Computed values

## OH-terminated amorphous SiO2 (4.1 OH nm⁻²), C atom (in a molecule with no bond to the surface; bonded to 3 H and C; C-C 1.53 Å; one of 2 alike) of intact adsorbed Zr(NEtMe)4, surface coverage 0.69 nm⁻²
r²SCAN on r²SCAN+rVV10 geometries results
remark: one small patch, and a learned potential made the glass; the surface is metastable, as it has a lower form; at best metastable, as a reacted form is lower
C Bader charge (ground state): 0.08 e
Q_Bader of C (final state, incl. core-hole charge): -1.07 e
Bader electron gain ΔN of the adsorbate in response to core ionization (overestimates the transferred charge): 0.06
difference between the highest and lowest initial-state C 1s shifts of like atoms: 0.08 eV

## OH-terminated amorphous HfO2 (6.7 OH nm⁻²), C atom (bonded to 3 H and Al; C-Al 1.99 Å) of intact adsorbed AlMe3, surface coverage 0.84 nm⁻²
r²SCAN on r²SCAN+rVV10 geometries results
remark: one small patch, and a learned potential made the glass; a bond of the surface opens
C Bader charge (ground state): -0.65 e
Q_Bader of C (final state, incl. core-hole charge): -1.33 e
Bader electron gain ΔN of the adsorbate in response to core ionization (overestimates the transferred charge): 0.08